Calculated properties

Calculations on gaseous Co(CO) (name: carbonylcobalt) with ωB97M-V//ωB97X-D3(BJ) (remark: spin-contaminated) yield a cobalt 4s content of the orbital vacated by vertical electron removal of 55 %, a cobalt 3d content of the orbital vacated by vertical electron removal of 44 % and a r_rms (ionized orbital, vertical ionization) of 1.5 Å.